Computed values

Formula; Space group; Method; Remark; Relative total energy (Cmmm phase taken as zero) [meV/atom]
orthorhombic chromium orthovanadate; Cmcm; MACE-MPA-0 (machine-learned potential); -; -26.09
Zr2Ag; Fd-3m; WC; doubtful: it includes the strain energy of another functional's geometry; -2.46
Fe3Mn; P4/mmm; PBE; doubtful: it includes the strain energy of another functional's geometry; -67.09
CoFe; R-3m; LDA; doubtful: it includes the strain energy of another functional's geometry; 66.27
AgCo; Pm-3m; PBEsol; doubtful: it includes the strain energy of another functional's geometry; 50.35
VSi; F-43m; PBEsol; doubtful: it includes the strain energy of another functional's geometry; 1495